crystal  symmetry  system  method  remark  result
ZrMgN2  #141  gap: HSE06, wavelength: 589, thickness: 500  r²SCAN  -  calculated Kane energy at the minimum direct band gap 0.00 eV
Li3Al2P3O12  #5  -  r²SCAN  -  volume 12 Å³ per atom
ThLaTlS4  #24  -  r²SCAN+rVV10  -  G-modulus 28.7 GPa; elastic modulus (E) 76.2 GPa
MoTiMn2O6  #1  -  r²SCAN+U  -  volume 11 Å³ per atom
Ga3Pt2Y  #65  -  r²SCAN  -  theoretical density 10.91 g/cm3; energy of cohesion 4.80 eV/atom; Fermi-level density of states 0.29 per eV per atom
K2CoO2  Pnma  -  r²SCAN+rVV10  -  calculated smallest valence-to-conduction band separation at the same k-point 1.55 eV
NH2BrO4  #1  -  r²SCAN+D4  -  theoretical density 2.48 g/cm3; signed distance to the hull of all other phases (positive above) 60 meV/atom
VAgLiO4  #24  -  r²SCAN  the magnetic order is undecided  magnetic moment 0.1 μB per atom
Co5Nb3B2  #127  -  r²SCAN  -  theoretical density 8.54 g/cm3; signed distance to the hull of all other phases (positive above) 56 meV/atom; energy of cohesion 5.84 eV/atom; Fermi-level density of states 0.57 per eV per atom
BaAgCs2Cl6  #225  -  r²SCAN  -  theoretical density 3.48 g/cm3; signed distance to the hull of all other phases (positive above) 100 meV/atom; energy of cohesion 3.31 eV/atom
Pd2LuSi  #62  -  r²SCAN  -  magnetic moment 0.0 μB per atom
β-HgS  #216  (110) surface plane  GGA-PBE  -  surface energy σ 0.2 J/m^2